Mg2CdZnS4 [R3m] | DFT (PBEsol) | formation enthalpy -1.01 eV/atom
In2BP2Sb [P3m1, trigonal] | HSE06 hybrid DFT | formation enthalpy 0.31 eV/atom
ZnNiAuHf [F-43m, cubic] | PET-OMat-S (machine-learned potential) | formation enthalpy -0.39 eV/atom
AuPdHf2 [Fm-3m, cubic] | PET-OMat-S (machine-learned potential) | formation enthalpy -0.52 eV/atom
CuScSe2 [P-3m1, trigonal] | MACE-MPA-0+D3(BJ) (machine-learned potential) | formation enthalpy -1.10 eV/atom
SnKSb [R3m, rhombohedral] | DFT (PBEsol) | formation enthalpy -0.33 eV/atom
HfTiVN3 [Imm2] | HSE06 hybrid DFT (remark: doubtful: a missing or small moment may come from starting with too little spin, or none) | formation enthalpy -1.51 eV/atom
AuBa2As [R3m, rhombohedral] | DFT (PBEsol) | formation enthalpy -0.84 eV/atom